Computed values

With optB88-vdW//rev-vdW-DF2, we obtain for *SiF2CH3 → *SiFCH3 + *F on C54-TiSi2(111) (Si-terminated) (remark: not checked against measurements) a surface reaction energy ΔE, each adsorbate in its own cell of 0.30 eV. Calculations on the gas-phase dissociative ionization e⁻ + In(NMe3) → In⁺ + NMe3 + 2 e⁻ with PBE0-D3(BJ)//ωB97X-D3(BJ) (remark: not checked against measurements) yield a 0 K thermochemical threshold energy of 6.24 eV. With r2SCAN+rVV10, we obtain for wurtzite GaN with In on 8.33% of the cation sites ((0001) film at +1% biaxial strain, one quasi-random Ga44In4N48 cell, single domain) (remark: not checked against measurements) an elastic constant C11 of 331 GPa, an elastic constant C12 of 120 GPa, an elastic constant C13 of 95 GPa, an elastic constant C33 of 361 GPa and an elastic constant C44 of 93 GPa. Calculations on interstitial F in wurtzite GaN [P63mc] (charge -1, C3v symmetry, local vibrational mode: the 3rd highest of 4 found about its light atoms, 2-fold degenerate, in a phonon gap) with r2SCAN (remark: further local modes may be missing) yield a kinetic energy distribution (KED) fraction for the F atom in the defect of 0.68, a modal KE fraction (N neighbour, 2.30 Å from defect F) of 0.04, a fractional contribution to the mode's kinetic energy from the larger contributor of 2 nitrogen atoms 2.31 Å from the defect's fluorine of 0.04, a fractional contribution to the mode's kinetic energy from the smaller contributor of 2 nitrogen atoms 2.31 Å from the defect's fluorine of 0.04, a modal KE fraction (N neighbour, 2.42 Å from defect F) of 0.03 and a fractional contribution to the mode's kinetic energy from the larger contributor of 2 nitrogen atoms 2.43 Å from the defect's fluorine of 0.03. Calculations on the initial uptake of tetrakis(ethylmethylamido)hafnium after the inhibitor acetic acid (100 Pa; a layer with a one-molecule gap in each cell wherever it stays) on clean Cu(111) surface versus an a-SiO2 surface with 4.1 OH groups per nm² (precursor gas at 10 Pa) with transition-state theory on optB88-vdW//r2SCAN+rVV10 (no better than guessing on published processes) (remark: r2SCAN+rVV10 missed its lab check on sticking probabilities; first steps on ideal surfaces, not a film's selectivity; one patch of a glass that a learned potential made; the slab has a lower form; this approach missed its lab check on selectivity; uptake on Cu(111) is rough; uptake on SiO2 is rough) yield a log10(R_Cu(111)/R_SiO2) for uptake at 150 °C of -13.6. Calculations on a freestanding 1.93 nm thick membrane with (001) surface orientation, made of titanium trialuminide (Al3Ti) [I4/mmm, #139] (D022 structure, 9 atomic layers, both faces Al-terminated) with PBEsol on rescaled r2SCAN geometries (remark: this method missed its lab check on elements' work functions) yield a work function Φ of 4.23 eV. Calculations on Sn replacing one Ni atom at a depth of 0.7 Å in Ni-terminated δ-Ni2Si(100) (b < a < c setting, Sn relaxes off-site) with rev-vdW-DF2 (remark: this method missed its lab check on pure metals; reference state: a host atom moved far off its site) yield a segregation energy ΔE_seg referenced to a like site 3.8 Å beneath the surface (negative values favour this site) of -2.51 eV. With HSE06, we obtain for Nb_Mo with adjacent adsorbed H in monolayer 2H-MoS2 without substrate (remark: the same atoms are lower as another defect; not checked against measurements) a formation energy when neutral (from bcc Nb, H2 gas and bcc Mo) of -0.38 eV.